Computed values

HfSi₃O₈ in C2/m, N replacing O (site 2 of 3), 6.25% N by HSE06@PBE => calculated largest gap near E_F 2.822 eV, calculated energy gap between occupied and unoccupied states 2.559 eV, net spin magnetisation per cell 1 μ_B, highest spin magnetic moment among all atomic sites 0.265 μ_B
silver hydrogen difluoride in R3̄m, Cl replacing F, 1 in 16 by DFT-r2SCAN => calculated largest gap near E_F 2.090 eV, calculated energy gap between occupied and unoccupied states 2.090 eV
MgCdSn₂O₆ in R3, neutral Cd vacancy, 40-atom cell by DFT-PBEsol => calculated largest gap near E_F 1.865 eV, calculated energy gap between occupied and unoccupied states 0.000 eV
Cd6SSe5 in R3, neutral Se vacancy (site 2 of 3), 24-atom cell by DFT-PBEsol => calculated largest gap near E_F 1.104 eV, calculated energy gap between occupied and unoccupied states 1.104 eV
sodium hexafluorophosphate in R3̄, neutral P vacancy, 32-atom cell by DFT-r2SCAN => calculated largest gap near E_F 5.459 eV, calculated energy gap between occupied and unoccupied states 0.112 eV
hafnium(IV) silicate in F4̄3m, neutral O vacancy, 24-atom cell by PBE0@PBE => calculated largest gap near E_F 5.314 eV, calculated energy gap between occupied and unoccupied states 5.314 eV [measured: undoped HfSiO4 (amorphous): band gap 6.0 eV]
Sn₂Ge₃SiN₈ in Cm by TPSS => calculated largest gap near E_F 1.229 eV, calculated energy gap between occupied and unoccupied states 1.229 eV
inverse spinel magnesium gallium oxide in Imma, neutral Ga on the Mg site, 28-atom cell by r2SCAN+rVV10 => calculated largest gap near E_F 3.104 eV, calculated energy gap between occupied and unoccupied states 0.000 eV
Zn₃SeTe₂ in Cmc2₁, neutral Zn vacancy (site 1 of 3), 24-atom cell by DFT-PBE => calculated largest gap near E_F 0.929 eV, calculated energy gap between occupied and unoccupied states 0.000 eV
wurtzite lithium chloride, Br replacing Cl, 1 in 24 by DFT (LDA) => calculated largest gap near E_F 5.340 eV, calculated energy gap between occupied and unoccupied states 5.340 eV [measured: undoped LiCl (rock salt, Fm-3m): band gap 9.4 eV (mostly low-temperature values)]
GaAlGeO₅ in Pc by DFT-r2SCAN => calculated largest gap near E_F 3.518 eV, calculated energy gap between occupied and unoccupied states 3.518 eV
SiGe in R3m by BLYP => calculated largest gap near E_F 0.653 eV, calculated energy gap between occupied and unoccupied states 0.653 eV [measured: Si0.5Ge0.5 (alloy, amorphous): optical gap 1.45 eV (film, hydrogenated a-Si,Ge:H, about 50 at.% Ge, glow discharge, Tauc plot)]
Ge₃Si₅ in R3m, neutral Si on the Ge site (site 1 of 3), 32-atom cell by PBE0 => calculated largest gap near E_F 1.811 eV, calculated energy gap between occupied and unoccupied states 1.811 eV
Sn₂GeSiO₈ in C2, neutral interstitial Li, 24-atom cell by PBE+D3 => calculated largest gap near E_F 1.562 eV, calculated energy gap between occupied and unoccupied states 0.000 eV
monoclinic InGaO3 in C2/m by DFT-PBEsol => calculated largest gap near E_F 1.235 eV, calculated energy gap between occupied and unoccupied states 1.235 eV [measured: band gap 3.3 eV (β-Ga2O3 type, approximate)]
manganous chloride in C2/m, O replacing Cl, 1 in 24 by rVV10 => calculated largest gap near E_F 0.776 eV, calculated energy gap between occupied and unoccupied states 0.521 eV
hexagonal trilithium phosphide, S replacing P, 1 in 6 by DFT-HSE06 (remark: doubtful) => calculated largest gap near E_F 1.097 eV, net spin magnetisation per cell 0.500 μ_B, highest spin magnetic moment among all atomic sites 0.009 μ_B
zincblende boron antimonide by HSE06+D3(BJ)-ATM => calculated largest gap near E_F 1.225 eV, calculated energy gap between occupied and unoccupied states 1.225 eV
B₃P₂As in I4̄m2, neutral B vacancy (next to 2 As and 2 P), 30-atom cell by AM05 => calculated largest gap near E_F 0.385 eV, calculated energy gap between occupied and unoccupied states 0.000 eV
RbKSn₂O₃ in R3̄m, neutral K on the Rb site, under +1% of biaxial strain in the (0001) plane (on the ordered crystal's own axes), 28-atom cell by PBE0@PBE => calculated largest gap near E_F 2.661 eV, calculated energy gap between occupied and unoccupied states 2.661 eV
Na3AsSe3 in P213, Si substituting for As, 1 in 4 by HSE06@PBE (remark: doubtful) => calculated largest gap near E_F 1.426 eV
Al₂Se₂ClBr in Pmm2, neutral Al vacancy (next to 2 Cl and 4 Se), under -1.2% of biaxial strain in the (001) plane (on the ordered crystal's own axes), 24-atom cell by HSEsol => calculated largest gap near E_F 1.732 eV, calculated energy gap between occupied and unoccupied states 0.666 eV, net spin magnetisation per cell 1 μ_B, highest spin magnetic moment among all atomic sites 0.282 μ_B
W2SSe3 in P3m1, V substituting for W (next to 3 S and 3 Se), 1 in 8 by r2SCAN+D3(BJ) => calculated largest gap near E_F 0.755 eV, calculated energy gap between occupied and unoccupied states 0.000 eV
t-zirconium(IV) oxide by HSE06@PBE => calculated largest gap near E_F 6.068 eV, calculated energy gap between occupied and unoccupied states 6.068 eV [measured: band gap 5.8 eV (tetragonal)]